tetragonal ordered CaHf0.5Ti0.5O3 in I4/m, No. 87 / DFT (PBEsol) (remark: doubtful) / electron effective mass 1.04 m₀
cubic ZrFe2Ge in Fm-3m, No. 225 / HSE06 hybrid DFT (remark: doubtful) / electron effective mass 1.80 m₀